First-principles data

With HSE06 on r2SCAN geometries, we obtain for an O atom (of a hydroxyl; neighbours In at 2.14 Å (which has 6 O), In at 2.45 Å (6 O); H at 0.970 Å; 0.97 Å from the defect) at interstitial H (charge -1; as a hydroxyl; nearest metals Zn at 2.5 Å, In at 2.7 Å, Ga at 2.9 Å, In at 3.0 Å and In at 3.0 Å) in non-crystalline InGaZnO4 formed by cooling at 270 kelvin per picosecond (remark: such values missed their lab check; a learned potential made the glass; it may ionize in a larger cell; metals trap two of the electrons, and in HSE06 such forms are almost never as stable as charge +1) a ¹⁷O quadrupole coupling C_Q (eQV_zz/h) of -6.20 MHz and a η (EFG) of 0.52.